Computed values

compound; system; functional; remark; result
amorphous Ga2O3; O atom (bonded to 3 Ga at 1.89 to 1.94 Å), defect-free, quenched sample 2; LAK on r2SCAN geometries; "such values missed their lab check; a learned potential made the glass"; quadrupole coupling C_Q of ¹⁷O 5.31 MHz
Si₀.₅Ge₀.₅(100)-(2×1) with one F per dimer atom; "etch step (*Ge)SiF3 + HF(g) → *GeH + SiF4(g) (HF breaking the last Si-Ge back bond; once the site has reacted with 2 F2), reactant-state bonds at one Si centre: r(Si–F) = 1.56/1.59/1.59 Å, r(Si–Ge) = 2.36 Å, cell area = 1.22 nm²"; RPBE//r2SCAN+rVV10; "not checked against measurements; one random arrangement of the alloy; other bonds change too"; "reaction energy (from the separated reactants to the separated products) -1.69 eV; reaction energy (from the separated reactants to the adsorbed products, before desorption) -1.39 eV; desorption energy of the gaseous product -0.31 eV"
ferroelectric t-BaTiO₃(001) (P4mm) between (001)-oriented rhodium plates with no voltage across them; 17 cation planes thick, ending in TiO2, fcc Rh strained to fit the film, abrupt single-domain model, at the interface that the polarization points away from; r2SCAN+rVV10; not checked against measurements; "distance from the film's outermost cations to the electrode's first plane 2.09 Å; buckling of the electrode's first plane 0.00 Å; Bader charge of the nearer half of the electrode 0.93 e/nm²; mean Bader charge of the film's outermost O -1.16 e; greatest height of the film's O beyond its outermost cations 0.05 Å"
clean Cu(111) compared with amorphous HfO₂ with an OH density of 6.7 nm⁻²; "initial uptake of (cyclopentadienyl)tris(dimethylamido)hafnium after the inhibitor (dimethylamino)trimethylsilane (100 Pa; a layer with a one-molecule gap in each cell wherever it stays), P_prec = 10 Pa"; transition-state theory on r2SCAN+rVV10 (no better than guessing on published processes); "this method missed its lab check on sticking probabilities; first steps on ideal surfaces, not a film's selectivity; one patch of a glass that a learned potential made; this approach missed its lab check on selectivity; uptake on Cu(111) may be too high; uptake on HfO2 is rough"; "log10 of the uptake rate on Cu(111) over that on HfO2 (150 °C) 7.5; log10 of the uptake rate on Cu(111) over that on HfO2 (250 °C) 8.1"